Computed values

[MACE-MPA-0 (machine-learned potential)] D022 MoNi3 (space group I4/mmm) (remark: without LO-TO splitting): highest zone-center phonon frequency = 237 cm⁻¹